crystal & space group & system & method & result \\
\hline
Ti2MoAlC2 & P3m1 & - & MACE-MPA-0 (machine-learned potential) & bulk modulus 171 GPa \\
tetragonal MoRh6Sn & P4/mmm, No. 123 & same cell size and shape as MoRh6Ga & LDA & density of states within about 0.2 eV of the Fermi level 0.633 states/eV per atom \\
rhombohedral Sc2NS & R3m, No. 160 & - & r²SCAN & density of states within about 0.2 eV of the Fermi level 0.452 states/eV per atom; mean Fermi velocity 3.449 10⁵ m/s; Drude plasma energy (mean over directions) 3.346 eV; Drude plasma energy (in the basal plane) 3.902 eV; Drude plasma energy (along c) 1.770 eV; resistivity times mean free path, ρλ (mean over directions) 16.52 10⁻¹⁶ Ω m² \\
tetragonal ordered CuIn0.5Ga0.5Se2 & I-42m, No. 121 & - & r²SCANh & computed smallest direct gap 0.714 eV \\
orthorhombic Pd6In3HfGa2 & Cmmm, No. 65 & - & LDA & density of states within about 0.4 eV of the Fermi level 0.355 states/eV per atom \\
Sn4GeSeTe4 & R3m & - & PBEsol & lowest optical phonon at the zone centre (negative if imaginary) 24.06 cm⁻¹ \\
rhombohedral Cs3Rb2CuSb2 & R-3m, No. 166 & - & r²SCAN & lattice constant a 6.353 Å; lattice constant c 29.02 Å; density 4.307 g/cm³; mean distance to the nearest neighbour 3.301 Å; shortest distance from Cs to its first shell of neighbours 3.738 Å; longest distance from Cs to its first shell of neighbours 4.554 Å \\
monoclinic CSi5 & P2/m, No. 10 & - & PET-OMAD-S (machine-learned potential) & bulk modulus 106 GPa \\